## diamond cubic Si, aluminum–sulfur defect pair (Al_Si–S_Si), charge 0, spin 1/2, about Cs symmetry, nucleus: Si with 4 Si at 2.35 to 2.36 Å, 5.78 Å from the atom with the most spin
HSE06 results
remark: the isotropic part lacks core polarization
²⁹Si A-tensor principal component of least magnitude: -26.4 MHz
²⁹Si principal hyperfine coupling constant (intermediate in magnitude): -26.7 MHz
²⁹Si principal hyperfine coupling constant of largest magnitude: -30.8 MHz